We ran r²SCAN on Ba3LaB24 (space group P4/mmm) and found that its colour CIELAB (L*) is 60, its colour CIELAB (a*) is -3, its colour CIELAB (b*) is -2 and its colour CIELAB (C*) is 4.
We ran r²SCAN on Ca2Ag5Zn2Al (space group P4/mbm) and found that its colour CIELAB (L*) is 92, its colour CIELAB (a*) is -1, its colour CIELAB (b*) is 6 and its colour CIELAB (C*) is 6.
We ran r2SCAN+rVV10 on Sr2Pd3InSb4 (space group P-4m2) and found that its colour CIELAB (L*) is 70, its colour CIELAB (a*) is 1, its colour CIELAB (b*) is -1 and its colour CIELAB (C*) is 2.
When Ag6Zn3Al2 (space group R-3m) is calculated with r²SCAN, the colour CIELAB (L*) is 89, the colour CIELAB (a*) is 0.00, the colour CIELAB (b*) is 1 and the colour CIELAB (C*) is 1.
When YAgAu₂Zn₂ (space group P3̄m1) is calculated with r²SCAN, the colour CIELAB (L*) is 86, the colour CIELAB (a*) is -4, the colour CIELAB (b*) is 12 and the colour CIELAB (C*) is 13.
We ran r2SCAN+rVV10 on La₂Tc₂Br (space group P6₃/mmc) and found that its colour CIELAB (L*) is 72, its colour CIELAB (a*) is 3, its colour CIELAB (b*) is 1 and its colour CIELAB (C*) is 4.
When Ag5Au2Bi (space group Immm) is calculated with r²SCAN, the colour CIELAB (L*) is 89, the colour CIELAB (a*) is -1, the colour CIELAB (b*) is 4 and the colour CIELAB (C*) is 4.
When CaMg₆Ga₆ (space group Immm) is calculated with r²SCAN, the colour CIELAB (L*) is 90, the colour CIELAB (a*) is 2, the colour CIELAB (b*) is 2 and the colour CIELAB (C*) is 2.
We ran r²SCAN on ErPdTl (space group P-62m) and found that its colour CIELAB (L*) is 78, its colour CIELAB (a*) is -5, its colour CIELAB (b*) is 10 and its colour CIELAB (C*) is 11.
We ran r2SCAN+rVV10 on Sr₃Au₂Bi₂ (space group C2/m) and found that its colour CIELAB (L*) is 68, its colour CIELAB (a*) is 0.00, its colour CIELAB (b*) is -12 and its colour CIELAB (C*) is 12.
We ran r²SCAN on HfCu (space group P4/nmm) and found that its colour CIELAB (L*) is 78, its colour CIELAB (a*) is 0.00, its colour CIELAB (b*) is -5 and its colour CIELAB (C*) is 5.
When Ba₂In₁₅Sn₂ (space group R3̄m) is calculated with r²SCAN, the colour CIELAB (L*) is 91, the colour CIELAB (a*) is 1, the colour CIELAB (b*) is -2 and the colour CIELAB (C*) is 2.